Calculated properties

At the DFT (r2SCAN) level, Cs2K2BeBi2 (space group R-3m) shows a minimum optical phonon frequency ω_min at the Γ point (imaginary modes negative) of 16.99 1/cm, a lattice thermal conductivity at 300 K, averaged over x, y and z of 0.365 W/m-K, a phonon thermal conductivity perpendicular to the c-axis at 300 K of 0.359 W/m-K, a κph ∥ c at 300 K of 0.378 W/m-K and a κl,avg (300 K, no isotope scattering) of 0.366 W/m-K.
At the hybrid DFT (HSE06) level, TiVGe (space group Ima2) shows a DOS near EF (about ±0.2 eV) of 0.552 states/eV per atom.
At the PBEsol+DMFT level, TiNb2CN2 (space group P3m1) shows a maximum long-time d-shell magnetic moment in the paramagnetic phase of 0.174 μ_B, a largest equal-time local magnetic moment of any d shell of 1.630 μ_B and a quasiparticle mass enhancement factor m*/mb of 1.159.
According to PET-OMat-S (machine-learned potential), Cd3ZnS3Se (space group R3m) has an isotropic shear modulus μ (Hill approximation) of 20.10 GPa, a VRH-averaged elastic modulus E of 53.59 GPa, a single-crystal elastic constant C11 of 85.50 GPa, a single-crystal elastic constant C12 of 39.26 GPa, a single-crystal elastic constant C13 of 35.27 GPa and a single-crystal elastic constant C33 of 91.71 GPa.
At the LDA (VWN) level, Li2LaYSe4 (space group P2/m) shows a theoretical min. direct gap of 1.574 eV.
According to DFT (r2SCAN), BiGaO3 (space group Cm) (at 6 GPa) (remark: without LO-TO splitting) has an ω_max(Γ) of 677 1/cm.
At the PET-OMat-S (machine-learned potential) level, MgZn3S2SeTe (space group Pm) shows a bulk modulus K of 53 GPa.
According to DFT (PBEsol), CuRh3Al4 (space group Im-3m) (remark: doubtful: the cell and its end members may not have kept one structure) has an enthalpy of mixing ΔH_mix from the Pm-3m end members RhAl and CuAl of 4.718 meV/atom.